First-principles data

* trigonal barium silver selenide BaAg2Se2 [P-3m1, no. 164]: r²SCAN+rVV10 difference 1/ε∞ − 1/ε0 behind the cooling 0.0640
* hexagonal Ba6SnN2Te [P-6m2, no. 187]: r²SCAN+rVV10 difference 1/ε∞ − 1/ε0 behind the cooling 0.0557